Simulation summary

- B at the coincidence interface of Ru(0001) with N-terminated wurtzite AlN(000-1), substituting for Ru 1.6 Å from the interface plane, one solute atom per 0.76 nm², matched at 4:3 surface cells, rotated by 30°, AlN strained by 0.5% and 0.5%: DFT (r2SCAN) (remark: not checked against measurements; an idealized interface, with no sites tried inside the AlN) impurity segregation energy, bulk Ru interstitial site as zero (negative = exothermic segregation) -0.37 eV